- In4Bi3Sb (space group P-43m): LAK (remark: doubtful: it includes the strain energy of another functional's geometry) energy of mixing ΔE_mix (reference states: InSb and InBi, both in space group F-43m) 4.175 meV atom⁻¹
- In2BiSb (space group P-4m2): r2SCAN energy of mixing ΔE_mix (reference states: InSb and InBi, both in space group F-43m) 4.887 meV atom⁻¹